DFT results

DFT-PBEsol run on ordered ScAl0.5In0.5O3 (space group R3) finished: ΔE_f = -2.97 eV/atom
DFT-PBE run on K3NbSe4 (space group R3c) (remark: doubtful: it includes the strain energy of another functional's geometry) finished: ΔE_f = -1.12 eV/atom
DFT-PBEsol run on ordered AlSb0.25As0.75 (space group P-43m) finished: ΔE_f = -0.33 eV/atom
PBE+D2 run on Sc2In (space group P63/mmc) (remark: doubtful: it includes the strain energy of another functional's geometry) finished: ΔE_f = -0.35 eV/atom